First-principles data

1. Mn replacing Ni at the coincidence interface of NiAl(110) with O-terminated α-quartz SiO2(0001), one solute atom per 1.74 nm², with SiO2 strained 2.9% and 0.8% to fit a 15:8 surface-cell match at 30° rotation: RPBE (remark: not checked against measurements; an idealized interface, with no sites tried inside the SiO2; the partner has distorted) lowest segregation energy, referenced to a substitutional site in bulk NiAl (negative values favour segregation) -1.08 eV
2. Σ5 (310)[001] symmetric tilt coincidence-site-lattice boundary in CsCl-type NiAl with Si occupying the Ni site, areal solute density 1/0.78 nm⁻²: r2SCAN meta-GGA (remark: not checked against measurements; the solute relaxes over 1 Å off that site) lowest segregation energy, referenced to a substitutional site in bulk NiAl (negative values favour segregation) -1.57 eV